DFT-PBEsol gives 87R-silicon carbide (+0.75% uniaxial deformation along [1-100]) a theoretical band gap of 1.8 eV. When unstrained SiC (6H, P63mc) is measured, the band gap is 2.86 eV (300 K). optPBE-vdW gives Pb2CdBeSe4 in P3m1, No. 156 an electron effective mass of 0.75 electron masses. hybrid DFT (HSE06) predicts that CaPtPd2 in P4/mmm, No. 123 has a bulk modulus of 119 GPa. DFT (r2SCAN) gives Sr4Ti3O10 in I4/mmm, No. 139 (under 9 GPa) an electron effective mass of 0.63 electron masses. rVV10 predicts that GeSSe in Ima2, No. 46 (same cell size and shape as SiSSe) has a hole mass (harmonic mean over directions) of 1.742 m_e. DFT-PBEsol gives a freestanding sheet of ordered GeSe0.5Te0.5 (remark: doubtful) an ionization energy of 4.2 eV. PBEsol+SOC gives CrTi2SiC4 in P3m1, No. 156 a largest spin moment on one atom of 1.868 μB and a largest orbital moment on one atom, in size of 0.020 μB. DFT (r2SCAN) gives ordered Hf0.5Ti0.5GeO4 in I-4, No. 82 (biaxial ε∥ = -1.6%, (001) plane) an onset of strong absorption (10 per μm) of 3.326 eV, a reflectance at 589 nm of 16.01 %, a refractive index at 589 nm of 2.334, an extinction coefficient at 589 nm of 0.000, a refractive index at 193 nm of 2.358 and an extinction coefficient at 193 nm of 1.074. DFT (r2SCAN) predicts that IrCu6 in R-3m, No. 166 (+0.5% uniaxial deformation along [0001]) has a volume of 12 Å³ per atom. SOGGA gives Sn2GeTe3 in Immm a volume of 29 Å³ per atom. DD-r2SCANH predicts that CH7N7O4 in Pc, No. 7 (under 4 GPa) has a theoretical band gap of 4.9 eV. PET-OMat-S (machine-learned potential) predicts that As2TeSeBr2 in P1 (remark: doubtful: it includes the strain energy of another functional's geometry) has an energy relative to the Pm order with 46% unlike pairs of 82.62 meV/atom. DFT-PBEsol gives chalcopyrite copper gallium disulfide in I-42d, No. 122 a bulk modulus of 87 GPa. In the lab, it shows a bulk modulus of 94 GPa (chalcopyrite). DFT-PBEsol predicts that BaSF in C2/m has a formation energy of -2.7 eV per atom. DFT-PBEsol gives Ag2Al in Cmcm, No. 63 a formation energy of -0.1 eV per atom. HISS gives CH3N3O2Se in P-1, No. 2 (remark: doubtful) an electron effective mass of 3.46 electron masses. DFT (r2SCAN) predicts that AgHf2N3 in P-3m1, No. 164 has a lowest optical phonon at the zone centre (negative if imaginary) of -54.20 cm⁻¹. B3PW91 gives MgCdHgS3 in C222, No. 21 a theoretical band gap of 2.4 eV. r2SCAN+D3(BJ) predicts that NbPtS2TeSe in P1, No. 1 (P1 site ordering, fraction of unlike pairs = 60%) has a theoretical band gap of 0.0 eV. DFT (r2SCAN) gives WGe4C5 in R3m, No. 160 a volume of 12 Å³ per atom. r2SCAN0 predicts that In2AlN3 in P3m1 has a theoretical smallest direct gap of 2.339 eV. hybrid DFT (HSE06) gives MgScAlTe4 in I-4 (-1% uniaxial strain along [110]) a volume of 35 Å³ per atom. DFT-PBEsol gives Cr2Pd3Ir3 in Fmmm, No. 69 a longitudinal speed of sound in a polycrystal of 5.546 km/s, a transverse speed of sound in a polycrystal of 3.119 km/s and an elastic Debye temperature of 431.8 K. DFT-PBEsol predicts that FeNi5As in P4/mmm (at 7.5 GPa) has a change in volume of -3.478 %. DFT (LDA) gives Ga3PAs2 in I-4m2, No. 119 a formation energy of -0.4 eV per atom. MS1 gives MgYPd in P-62m, No. 189 a formation energy of -0.7 eV per atom. DFT-PBEsol predicts that CoNi12Au3 in P4/mmm, No. 123 (same cell size and shape as CoNi12Cu3) has a magnetic moment of 0.5 μB per atom. DFT-PBEsol gives In (indium) in Im-3m, No. 229 a density of states within about 0.2 eV of the Fermi level of 0.450 states/eV per atom, an elastic constant C11 of 42.49 GPa, an elastic constant C12 of 45.37 GPa and an elastic constant C44 of 12.17 GPa. HSE06+D3 gives C5H4F2OS2 in C2/c (+1.5% biaxial strain in the (100) plane) a theoretical band gap of 4.5 eV. HSE06+D3(BJ) predicts that SnI3Br in Pmn21, No. 31 has a theoretical band gap of 2.9 eV. DFT-PBEsol gives 3R delafossite YCuO2 (biaxial ε∥ = +3%, (0001) plane) a hole mass (harmonic mean over directions) of 1.594 m_e, an energy relative to the unstrained cell of 14.71 meV/atom and a mean in-plane stress, positive in tension of 5.413 GPa. hybrid DFT (HSE06) predicts that ordered Zr0.5Ti0.5GeO4 in I-4, No. 82 (biaxial ε∥ = +1.2%, (001) plane) has a theoretical band gap of 4.2 eV.